DFT results

Calculations on Ca2SbO3(OH)3 [#8] with r2SCAN yield a static dielectric constant κ of 7.